{"formula": "Ga2AlP3", "sg": "P3m1", "case": "-1% uniaxial strain along [0001]", "xc": "PBEsol", "average lateral strain [%]": 0.202}
{"formula": "InGaO3", "sg": "R3c", "case": "+4.5% uniaxial strain along [0001]", "xc": "PBEsol", "average lateral strain [%]": -0.912}
{"formula": "tetragonal Al5Mg2", "sg": "I4/mmm, no. 139", "case": "uniaxially strained by -1.2% along [110]", "xc": "PBEsol", "average lateral strain [%]": 0.380}
{"formula": "rhombohedral ordered CdS0.2Se0.4Te0.4", "sg": "R3m, no. 160", "case": "uniaxially strained by +1% along [0001]", "xc": "PBE", "average lateral strain [%]": -0.289}
{"formula": "hexagonal AuNaTe", "sg": "P6_3/mmc, no. 194", "case": "uniaxially strained by +1% along [0001]", "xc": "PBE", "average lateral strain [%]": -0.058}
{"formula": "hexagonal PdSe (palladium(II) selenide)", "sg": "P6_3/mmc, no. 194", "case": "uniaxially strained by +1% along [0001]", "xc": "r2SCAN", "average lateral strain [%]": -0.389}
{"formula": "CuAu-ordered Ga0.5Al0.5As", "sg": "P-4m2, no. 115", "case": "uniaxially strained by +2% along [001]", "xc": "LDA", "average lateral strain [%]": -0.629}
{"formula": "rhombohedral Ca2IP", "sg": "R-3m, no. 166", "case": "uniaxially strained by +1.2% along [11-20]", "xc": "PBE", "average lateral strain [%]": -0.281}